{"compound": "monoclinic InSe", "space_group": "C2/m", "method": "GW (G₀W₀@PBE)", "theoretical E_gap [eV]": 1.05, "experimental value": "InSe (phase not stated): band gap 1.2 eV"}
{"compound": "Na2NbO6Ta", "space_group": "No. 25", "system": "at 9 gigapascals", "method": "HSE06@PBE", "theoretical E_gap [eV]": 3.95}
{"compound": "MgTeO4", "space_group": "Cmcm", "method": "HSE06@PBE", "theoretical E_gap [eV]": 3.37}
{"compound": "LaTaO4", "space_group": "P-4m2", "method": "WC", "theoretical E_gap [eV]": 1.97}